{"formula": "SiO₂ film on the Si(111) substrate", "case": "Si atom (bonded to 1 H at 1.71 Å and 4 Si at 2.35 to 2.54 Å; bonded to the added H; 3.6 Å into the Si from the interface) at interstitial H (charge -1; 3.0 Å into the Si from the interface) in a stack", "xc": "HSE06 hybrid DFT", "remark": "one small model of the interface", "q_IAO(Si) in the ground state [e]": 0.08}
{"formula": "Al-doped HfO₂/SiO₂ gate stack on Si(001)", "case": "Si atom (bonded to 4 O at 1.57 to 1.69 Å; 1.2 Å into the amorphous SiO2 from the SiO2/HfO2 interface nearest the channel's lower face) in a stack", "xc": "HSE06 hybrid DFT", "remark": "one small model of the interface", "q_IAO(Si) in the ground state [e]": 1.76}
{"formula": "nitrided 4H-SiC(112̄0)/SiO₂ stack", "case": "Si atom (bonded to 1 N at 1.89 Å and 2 C at 2.05 to 2.08 Å; 0.0 Å from the defect's centre; 0.4 Å into the 4H-SiC from the interface) at a Si dangling bond (backed by two C and one N) (charge -1; 0.4 Å into the 4H-SiC from the interface) in a stack", "xc": "HSE06 hybrid DFT", "remark": "one small model of the interface", "q_IAO(Si) in the ground state [e]": 0.38}
{"formula": "SiO₂/Si₀.₇₅Ge₀.₂₅(001) system with the in-plane lattice parameter fixed to that of Si", "case": "Si atom (bonded to 3 Si at 2.35 Å and 1 Ge at 2.38 Å; 8.9 Å into the Si0.75Ge0.25 from the interface) in a stack", "xc": "HSE06 hybrid DFT", "remark": "one small model of the interface; the alloy is an ordered stand-in", "q_IAO(Si) in the ground state [e]": 0.02}